When cubic CuI(110) on top of monoclinic As2Se3(010) is calculated with r²SCAN+rVV10 with HSE06 band edges, the VBO (CuI − As2Se3) is 0.64 eV and the CBO (CuI − As2Se3) is 1.24 eV. When I4/mmm Ba2ZnN2(001) on Pnma Sb2S3(100) is calculated with r²SCAN+rVV10, the ideal work of separation (W_sep) is 0.64 J m⁻², the minimum interfacial distance is 3.20 Å and the interface dipole (ID) is -2.43 eV. We ran r²SCAN+rVV10 on a rhombohedral TlBiTe2(10-14)/tetragonal SnO2(100) stack and found that its ideal work of separation (W_sep) is 0.78 J m⁻², its minimum interfacial distance is 2.29 Å and its interface dipole (ID) is -1.76 eV. When ZnS0.75Te0.25/ZnS0.125Se0.875 on Hg0.25Zn0.75S(001) is calculated with HSE06 + spin-orbit coupling, the CBO (ZnS0.125Se0.875 − ZnS0.75Te0.25) is -0.117 eV, the VBO (ZnS0.75Te0.25 − ZnS0.125Se0.875) is 0.217 eV, the calculated band gap of ZnS0.75Te0.25 is 2.310 eV and the calculated band gap of ZnS0.125Se0.875 is 2.410 eV. We ran r²SCAN+rVV10 on a TiSi2(010) (Cmcm)/tetragonal HfO2(001) stack (remark: this method failed a lab check: work of separation) and found that its ideal work of separation (W_sep) is 2.42 J m⁻². We ran r²SCAN+rVV10 on Fm-3m ZrO2(110), distorted by relaxation, on P-6m2 WC(11-20) (remark: it rests on a soft mode; an idealized interface; this method failed its lab check) and found that its reciprocal of the relaxed-ion interface capacitance per unit area is -0.3 m²/F and its EOT increase with ions allowed to relax is -0.1 Å. We ran r²SCAN on the Hf0.7Ta0.3O2.15/SiGe3 insulator-semiconductor interface (remark: a learned potential made the glass; this method failed its lab check) and found that its insulator density is 8.324 g/cm³ and its high-frequency dielectric constant of the insulator is 4.123. When a brownmillerite Ba2In2O5(100)/hexagonal InGaO3(11-20) stack is calculated with r²SCAN+rVV10, the ideal work of separation (W_sep) is 1.58 J m⁻², the minimum interfacial distance is 1.79 Å and the interface dipole (ID) is 1.40 eV.